At the HISS level, N on the O site next to Ta on the Hf site (NO–TaHf) in monoclinic hafnium dioxide (on O bonded to 3 Hf at 2.08 Å on average, magnetization 1 μB per cell at charge +3 and 0 μB per cell at charge +2, not the lowest-energy form at charge +2) (remark: one charge is never the lowest (negative U); the pair isn't bound at some charges; this method missed its lab check) shows a charge-state transition level (3+/2+) referenced to the VBM of 2.38 eV and a charge-state transition level (3+/2+) under the CBM of 4.19 eV. At the HSE06 level, interstitial Au in α-quartz GeO2 in P3121 (remark: a lower state may be missing; spin-orbit coupling matters here, and is left out; less sure for a partly filled d or f shell; the carriers may be the host's own; a charge may not be stable; the host's gap may be too narrow; this method missed its lab check) shows a charge-state transition level (3+/2+) referenced to the VBM of 0.67 eV and a charge-state transition level (3+/2+) under the CBM of 4.92 eV. According to HISS, W on Ge's site in diamond-cubic Ge in Fd-3m (net spin 2 μB at charge 0 and 1 μB at charge -1) (remark: the spin is unsure; this method missed its lab check) has a charge-state transition level (0/−) referenced to the VBM of 0.97 eV and a charge-state transition level (0/−) under the CBM of 0.10 eV. At the HSE06 on r2SCAN geometries level, an extra Ga atom in amorphous HfO2 (mean over cells' lowest sites) (remark: not checked against measurements; a learned potential made the glass; charge or spin leaves the guest in some cells) shows a charge-state transition level (+/0) referenced to the VBM of 4.32 eV. According to HSE06, Re on the Sb site (ReSb) in BiSbTe₃ in P2/m (alloy with an ordered atomic arrangement) (remark: an unsure finite-size correction; spin-orbit coupling matters here, and is left out; less sure for a partly filled d or f shell; this method missed its lab check) has a charge-state transition level (+/0) referenced to the VBM of 0.46 eV and a charge-state transition level (+/0) under the CBM of 0.18 eV. According to DD-r2SCAN, Al on the Zr site next to C on the O site (AlZr–CO) in m-zirconium oxide (lowest-energy structure taken separately for each charge) (remark: not checked against measurements) has a charge-state transition level (2+/+) referenced to the VBM of 3.72 eV, a ∂(ε(+2/+1) − E_VBM)/∂P of -6 meV/GPa and a ∂(E_CBM − ε(+2/+1))/∂P of 8 meV/GPa. At the HSE06 + a hydrogenic model with r2SCAN's band mass level, Zr on the Pb site (ZrPb) in rock-salt lead(II) selenide (remark: spin-orbit coupling matters here, and is left out; less sure for a partly filled d or f shell; this method missed its lab check) shows a charge-state transition level (2+/+) referenced to the VBM of 0.72 eV, a charge-state transition level (2+/+) under the CBM of 0.00 eV, a charge-state transition level (+/0) referenced to the VBM of 0.72 eV and a charge-state transition level (+/0) under the CBM of 0.00 eV. According to r2SCAN with HSE06 band edges, Rh on the Zr site (RhZr) in ordered Hf₀.₅Zr₀.₅O₂ in Cmmm (remark: less sure for a partly filled d or f shell; an unsure finite-size correction; the host's gap may be too narrow) has a charge-state transition level (3−/5−) referenced to the VBM of 4.75 eV and a charge-state transition level (3−/5−) under the CBM of 0.55 eV. At the HISS level, substitutional In next to substitutional Sn (InSi–SnSi) in Si (elemental silicon) (net magnetization 1 μB (q = 0), 0 μB (q = -1)) (remark: the pair isn't bound at some charges; this method missed its lab check) shows a charge-state transition level (0/−) referenced to the VBM of 0.49 eV and a charge-state transition level (0/−) under the CBM of 0.93 eV. According to PBEsol on r2SCAN geometries, an extra Zn atom in amorphous HfO2 (mean over cells' lowest sites) (remark: not checked against measurements; a learned potential made the glass; charge or spin leaves the guest in some cells; a charge between them is left out, as it didn't stay on the guest) has a charge-state transition level (2+/0) referenced to the VBM of 2.86 eV. At the HSE06 level, Au in an interstitial position (Auᵢ) in alpha-aluminium oxide in R3̄c (lowest-energy structure taken separately for each charge) (remark: a doubtful state; not checked against measurements) shows a charge-state transition level (+/−) referenced to the VBM of 5.77 eV, a ∂(ε(+1/-1) − E_VBM)/∂P of 7 meV/GPa and a ∂(E_CBM − ε(+1/-1))/∂P of 44 meV/GPa. At the r2SCAN with HSE06 band edges + a hydrogenic model with r2SCAN's band mass level, Zn on the Ga site (ZnGa) in ordered Ga₀.₇₅Al₀.₂₅P in P4̄3m (alloy with an ordered atomic arrangement) (remark: this method missed its lab check) shows a charge-state transition level (0/−) referenced to the VBM of 0.08 eV and a charge-state transition level (0/−) under the CBM of 2.21 eV. At the DD-r2SCAN level, Ag on In's site in zinc-blende InP in F-43m (net spin 2 μB at charge 0 and 1 μB at charge -1) shows a charge-state transition level (0/−) referenced to the VBM of 0.40 eV and a charge-state transition level (0/−) under the CBM of 1.08 eV. At the DD-RSH-CAM level, Ag on the Ba site (AgBa) in tetragonal perovskite barium titanium oxide (remark: the perfect host is probably unstable at 0 K; less sure for a partly filled d or f shell; this method missed its lab check) shows a charge-state transition level (+/−) referenced to the VBM of 1.26 eV and a charge-state transition level (+/−) under the CBM of 3.05 eV. According to DD-RSH-CAM, Er on the Al site (ErAl) in normal spinel magnesium aluminum oxide (remark: a charge may not be stable; the host's gap may be too wide; the carriers may be the host's own; 4f levels left out) has a charge-state transition level (0/−) referenced to the VBM of 9.05 eV and a charge-state transition level (0/−) under the CBM of 0.18 eV. According to HSE06 + a hydrogenic model with r2SCAN's band mass, Sn on the In site (SnIn) in ordered In₀.₂₅Al₀.₇₅P in P4̄3m (alloy with an ordered atomic arrangement) (remark: the host's gap may be too narrow; this method missed its lab check) has a charge-state transition level (+/0) referenced to the VBM of 2.32 eV and a charge-state transition level (+/0) under the CBM of 0.08 eV. According to r²SCAN, C on the O site next to an O-site vacancy (CO–VO) in alpha-quartz silicon dioxide (net magnetization 2 μB (q = 0), 1 μB (q = -1)) (remark: the spin is unsure; this method missed its lab check) has a charge-state transition level (0/−) referenced to the VBM of 3.55 eV and a charge-state transition level (0/−) under the CBM of 3.06 eV. At the HSE06 level, interstitial Mo in Zn4SeS3 in P-43m (an ordered alloy) (remark: a lower state may be missing; less sure for a partly filled d or f shell; the host's gap may be too narrow; this method missed its lab check) shows a charge-state transition level (3+/2+) referenced to the VBM of 0.73 eV, a charge-state transition level (3+/2+) under the CBM of 2.30 eV, a charge-state transition level (2+/+) referenced to the VBM of 1.63 eV, a charge-state transition level (2+/+) under the CBM of 1.41 eV, a charge-state transition level (+/0) referenced to the VBM of 2.55 eV and a charge-state transition level (+/0) under the CBM of 0.49 eV. At the r2SCAN+rVV10 with HSE06 band edges level, As on the Sb site (AsSb) in stibnite (antimony(III) sulfide) (4c Wyckoff site, 5 S neighbors, mean distance 2.70 Å) (remark: a charge may not be stable) shows a charge-state transition level (2+/0) referenced to the VBM of 0.21 eV, a charge-state transition level (2+/0) under the CBM of 1.62 eV, a charge-state transition level (0/2−) referenced to the VBM of 1.64 eV and a charge-state transition level (0/2−) under the CBM of 0.19 eV. At the HISS level, As on the Si site next to a Si-site vacancy (AsSi–VSi) in 4H-carborundum (on two quasi-cubic Si lattice sites, total spin moment 2 μB in the -1 charge state and 1 μB in the -2 charge state) (remark: the spin is unsure; this method missed its lab check) shows a charge-state transition level (−/2−) referenced to the VBM of 2.68 eV and a charge-state transition level (−/2−) under the CBM of 1.00 eV. According to HSE06, Na in an interstitial position (Naᵢ) in cubic lanthanum(III) oxide in Ia3̄ (remark: r2SCAN misplaces the host's 4f levels; a lower state may be missing; a less sure level; may be too shallow; the host's gap may be too narrow; this method missed its lab check) has a charge-state transition level (+/0) referenced to the VBM of 4.49 eV and a charge-state transition level (+/0) under the CBM of 0.45 eV. According to HISS, As on the N site next to a N self-interstitial (As_{N}–Nᵢ) in GaN (gallium(III) nitride) (spin state with total moment 0 μB for defect charge +1 and 1 μB for defect charge 0, metastable form of the defect at charge +1) (remark: the pair isn't bound at some charges; this method missed its lab check) has a charge-state transition level (+/0) referenced to the VBM of 1.76 eV and a charge-state transition level (+/0) under the CBM of 2.30 eV. According to HISS, a vacancy of Al in rhombohedral LaAlO3 in R-3c (net spin 1 μB at charge 0 and 0 μB at charge -1) (remark: the same atoms are lower as another defect; one charge is never the lowest (negative U); this method missed its lab check) has a charge-state transition level (0/−) referenced to the VBM of 1.64 eV and a charge-state transition level (0/−) under the CBM of 4.52 eV. At the DD-RSH-CAM level, N in an interstitial position (Nᵢ) in ordered In₀.₅Al₀.₅P in P4̄m2 (remark: a lower state may be missing; this method missed its lab check) shows a charge-state transition level (+/0) referenced to the VBM of 0.52 eV, a charge-state transition level (+/0) under the CBM of 1.85 eV, a charge-state transition level (0/−) referenced to the VBM of 1.10 eV and a charge-state transition level (0/−) under the CBM of 1.28 eV.